Simulation summary

GGA-PBEsol run on solute C at the Σ9 (111)/(-1-15) asymmetric grain boundary ([1-10] tilt axis) in fcc copper, 1 solute atom per 1.00 nm² (remark: the same calculation in r2SCAN missed its lab check) finished: minimum segregation energy over all sites, relative to an interstitial site in bulk Cu (negative if bound) = -0.71 eV
r2SCAN meta-GGA run on N at the coincidence interface of Cu(111) with N-terminated TiN(111), one solute atom per 0.66 nm², matched at 4:3 surface cells, rotated by 30°, TiN strained by -2.4% and -2.4% (remark: not checked against measurements; an idealized interface, with no sites tried inside the TiN) finished: minimum segregation energy over all sites, relative to an interstitial site in bulk Cu (negative if bound) = -0.04 eV
GGA-PBEsol run on H at the Cu(111)/Ta-terminated rock-salt TaN(111) coincidence interface, areal solute density 1/0.72 nm⁻², commensurate 13:9 surface cells, θ = 13.9°, ε(TaN) = -2.3%, -2.3% (remark: not checked against measurements; an idealized interface, with no sites tried inside the TaN; the partner has distorted) finished: minimum segregation energy over all sites, relative to an interstitial site in bulk Cu (negative if bound) = -0.56 eV